First-principles data

* c-silicon, substitutional Au impurity adjacent to Na at an interstitial site, net magnetization 1 μB (q = +1), 0 μB (q = 0): DD-r²SCAN + one-dimensional multiphonon theory with HSE06 coupling (remark: the spin is unsure; from an extrapolated curve; such values missed their lab check badly, and real capture can be far faster) direct multiphonon capture cross-section at 300 K (hole capture at charge 0) 5e-15 cm²
* α-quartz silica (space group P3_221), B at an interstitial site, M_tot = 0 μ_B at q = +1, M_tot = 1 μ_B at q = 0, metastable state at q = +1: r²SCAN + one-dimensional multiphonon theory with HSE06 coupling (remark: one charge is never the lowest (negative U); other routes probably dominate; such values missed their lab check badly, and real capture can be far faster) direct multiphonon capture cross-section at 300 K (hole capture at charge 0) 1e-22 cm²
* rutile TiO2 (space group P42/mnm), Mo on Ti's site, net spin 1 μB at charge +1 and 2 μB at charge 0: r²SCAN + one-dimensional multiphonon theory with HSE06 coupling (remark: depends on the cell's size; from an extrapolated curve; other routes probably dominate; such values missed their lab check badly, and real capture can be far faster) direct multiphonon capture cross-section at 300 K (electron capture at charge +1) 1.5e-17 cm²
* 4H-silicon carbide, C-on-Si antisite adjacent to a vacancy on the Si sublattice, hk configuration on Si sites, total magnetic moment 3 μ_B for q = -1 and 2 μ_B for q = -2: HSE06 + one-dimensional multiphonon theory (remark: the spin is unsure; from an extrapolated curve; such values missed their lab check badly, and real capture can be far faster) direct multiphonon capture cross-section at 300 K (electron capture at charge -1) 3.6e-19 cm², direct multiphonon capture cross-section at 150 K (electron capture at charge -1) 8.8e-20 cm², direct multiphonon capture cross-section at 450 K (electron capture at charge -1) 8.4e-19 cm², direct multiphonon capture coefficient at 300 K (electron capture at charge -1) 7.2e-12 cm³/s, activation energy of the capture cross-section near 300 K (electron capture at charge -1) 0.05 eV
* baddeleyite-type hafnium oxide, Sc substituting for Hf adjacent to a vacancy on the O sublattice, O site type: 3 × Hf at mean 2.08 Å, spin polarization 1 μB at q = +2 and 0 μB at q = +1: HISS + one-dimensional multiphonon theory with HSE06 coupling (remark: the host also self-traps holes; from an extrapolated curve; such values missed their lab check badly, and real capture can be far faster) direct multiphonon capture cross-section at 300 K (hole capture at charge +1) 4.5e-18 cm²